[r²SCAN+U+rVV10] NaNi2ScO6 in Cc, monoclinic: magnetic moment = 0.00 μB/atom
[DFT-r2SCAN] K2Ca(HF2)4 in P4/nnc: rigidity modulus = 15 GPa, elastic modulus = 40 GPa